First-principles data

- titanite-type CaSi2O5 (space group C2/c): DFT-PBEsol (remark: doubtful) m_h* (harmonic average over directions) 2.408 mₑ
- CaZrSeO6 (space group P312), +1.6% biaxial strain in the (11-20) plane: DFT-PBEsol (remark: doubtful) m_h* (harmonic average over directions) 5.781 mₑ
- WOBr4 (space group I4), -2.25% biaxial strain in the (001) plane: GLLB-SC m_h* (harmonic average over directions) 0.790 mₑ
- Hf3Ru (space group Pm-3n): DFT-HSE06 (remark: doubtful: it includes the strain energy of another functional's geometry) formation energy per atom -0.09 eV/atom
- Al7P2As3Sb2 (space group Cm): DFT-r2SCAN m_e* 0.34 mₑ
- Co5CuTi6 (space group Cmmm), +2% biaxial strain in the (100) plane: EAM (force field) volume per atom 14.6 Å³/atom
- Pd4In3Sn3 (space group P2/c): DFT-r2SCAN avg. NN distance at the Pd site (11 neighbors) 2.931 Å
- Pb4CdSeTe4 (space group I4/mmm): WC calculated band gap E_g 0.37 eV